[r2SCAN+rVV10] (101) surface of α-cristobalite SiO2 with 4.9 Q³ silanols/nm², band of the symmetric Si-C stretch of CH3 bonded to Si (mixed with the symmetric Si-O stretch of O bonded to two Si; one mode per cell) at the reacting site before the step O-SiMe3* + AlMe3 → O-AlMe2* + SiMe4 (earlier: SiMe3(NMe2) binds at O-H and loses NMe2 as HNMe2), 1.6 nm² cell (remark: less sure, as it couples to atoms that were held): contribution of the assigned motion to the band = 72 %
[r2SCAN+rVV10] β-Si3N4(0001) covered with NH2 (6.0 nm⁻²) and NH (6.0 nm⁻²), band of the twist of NH2 bonded to Hf and Si (the higher in wavenumber of 2 such; one mode per cell) at the reacting site after the step N-H* + N-HfCl3* → (N)2HfCl2* + HCl (earlier: HfCl4 binds at N-H and loses Cl as HCl), 1.5 nm² cell (remark: the product may have lower forms): contribution of the assigned motion to the band = 74 %
[r2SCAN+rVV10] bare MgO(100) surface with no adsorbates, band of the Mg-N stretch of N bonded to two C and Mg (mixed with the skeletal bend at N bonded to two C and Mg; motion of the slab's own bonds; one mode per cell) at the reacting site after the step SiMe3(NMe2) → SiMe3* + NMe2*, 1.4 nm² cell (remark: the product may have lower forms; less sure, as it couples to atoms that were held): contribution of the assigned motion to the band = 31 %
[r2SCAN+rVV10] amorphous InGaZnO4 surface model (OH coverage = 6.9 nm⁻²), band of the bend of OH bonded to Ga and In (mixed with the bend of OH bonded to two Zn; the 3rd highest in wavenumber of 3 such; 2 modes per cell) at the reacting site before the step O-H* + O-SiH2(NEt2)* → (O)2SiH2* + HNEt2 (earlier: SiH2(NEt2)2 binds at O-H and loses NEt2 as HNEt2), 1.2 nm² cell (remark: one small patch, and a learned potential made the glass): contribution of the assigned motion to the band = 71 %